Simulation summary

optB88-vdW//rev-vdW-DF2 run on the reaction Mo(acac)3* + O* → Mo(acac)2* + CH3C(O)2CHC(CH3)O* on Mo(110), acac: acetylacetonate (remark: this method puts whole depositions too far uphill) finished: ΔE of reaction with adsorbates at infinite separation = 0.42 eV
optB88-vdW//rev-vdW-DF2 run on reaction Rh(acac)(CO)2* → Rh(acac)(CO)* + CO* on Rh(111), acac: acetylacetonate (remark: this method puts whole depositions too far uphill) finished: ΔE of reaction with adsorbates at infinite separation = -0.08 eV
r2SCAN+rVV10 run on methylated amorphous SiO2 (a model of SiOCH), with 2.8 Si-CH3 and 1.4 OH per nm², reaction O-H* + SiH3Me → O-SiH2Me* + H2 (SiH3Me = methylsilane), 1.45 nm² cell (remark: not checked against measurements; one patch of a glass that a learned potential made; the slab may have a lower form) finished: reaction energy with the products still adsorbed, referenced to the separated reactants = -1.21 eV, reaction energy to the fully separated products, referenced to the separated reactants = -1.17 eV, desorption energy of the gaseous by-product = 0.04 eV
r2SCAN on r2SCAN+rVV10 geometries run on a-Si2N2O, reaction Si-N + H2O → Si-OH + H-N of one molecule with one Si-N bond, at one 1.75 Å bond picked as typical, with the attacked Si bonded to 1 O and 3 N, and the leaving N to 3 Si at angles of 87° and 134° to the bond (remark: the same calculation in r2SCAN+rVV10 missed its lab check on reaction energies; a learned potential made the glass; other bonds change too; the attacked bond doesn't fully break) finished: reaction energy relative to the gas-phase molecule and the pristine glass (negative = exothermic) = 0.84 eV
optB88-vdW//rev-vdW-DF2 run on bond scission in MoO(NH3)(OH)* to give MoO(NH3)* and OH* on a β-Mo2N(001) slab terminated by Mo and N atoms (remark: this method puts whole depositions too far uphill) finished: ΔE of reaction with adsorbates at infinite separation = 0.89 eV
HSE06-D3(BJ)//r2SCAN+rVV10 run on otherwise clean Si(001)-2×1, reaction Si2H5* → SiH2* + SiH3* (decomposition of an adsorbed fragment; the group's SiH3 moves to a surface Si atom that is three or more bonds from its site, and its Si atom bonds to a surface Si atom that is two bonds from its site) at the two atoms of one dimer (Si-Si2H5 and Si-H), 2.36 nm² cell (remark: not checked against measurements; a state with two lone dangling bonds may have a lower, spin-polarized form; other bonds change too) finished: net energy change on reaction, ΔE = -0.63 eV
ωB97M-V//r2SCAN+rVV10 run on amorphous Si3N4 surface with 4.3 NH2 nm⁻² and 4.3 NH nm⁻², reaction [C5H7O2]* + Hf(NO3)4 → NO3* + [C5H7O2]Hf(NO3)3 at a full inhibitor layer of acetylacetone (enol) (bound by Hacac + NH2* → C5H7O2* + NH3; 3.4 per nm²), less one molecule per cell,, 1.16 nm² cell (remark: not checked against measurements; its edge-sharing tetrahedra may be unusually reactive; one patch of a glass that a learned potential made; the separated products may be too high; the slab has a lower form) finished: reaction energy to the fully separated products, referenced to the separated reactants = -0.31 eV
RPBE//rev-vdW-DF2 run on the reaction Co(EtCp)2* → Co(EtCp)* + (EtCp)* on Si-terminated CoSi2(111) (remark: this method puts whole depositions too far uphill) finished: ΔE of reaction with adsorbates at infinite separation = -0.64 eV
optB88-vdW//rev-vdW-DF2 run on the reaction Al(CH3)I2* → Al(CH3)I* + I* on Al/Sc-terminated Al3Sc(111) (remark: this method puts whole depositions too far uphill) finished: ΔE of reaction with adsorbates at infinite separation = -0.14 eV
r2SCAN+rVV10 run on Cu2O(100) surface bearing 5.6 bridging OH groups per nm², representing the native oxide of copper, reaction Ru(C6H6)(chd) → C12H13Ru* + H* (by C-H scission, and then H2O leaves to the gas, taking the surface's OH with it; Ru(C6H6)(chd) = (benzene)(1,3-cyclohexadiene)ruthenium), 1.43 nm² cell (remark: not checked against measurements) finished: reaction energy to the adsorbed products relative to the separated reactants (annealed surface) = -0.97 eV, reaction energy including product desorption, relative to the separated reactants, with the surface annealed = -0.25 eV, desorption energy of the gaseous by-product = 0.72 eV
HSE06-D3(BJ)//r2SCAN+rVV10 run on fluorine-passivated Ge(100)-2×1 surface with one fluorine atom on each dimer atom, etch step (*Ge)GeF3 + HF(g) → *GeH + GeF4(g) (HF breaking the last Ge-Ge back bond; once the site has reacted with 2 F2), 1.28 nm² cell (remark: not checked against measurements; may include the relief of strain in an etched pit) finished: E_rxn (non-interacting products minus non-interacting reactants) = 0.31 eV
optB88-vdW//r2SCAN+rVV10 run on bare W(110), reaction Ta(NMe2)5 → Ta(NMe2)4* + NMe2* (Ta(NMe2)5 = pentakis(dimethylamido)tantalum) at a full inhibitor layer of aniline (bound by aniline → C6H6N* + ½ H2; 2.0 per nm²), less one molecule per cell,, 1.48 nm² cell (remark: not checked against measurements; a product has no bond to the surface, and might desorb) finished: reaction energy with the products still adsorbed, referenced to the separated reactants = -1.23 eV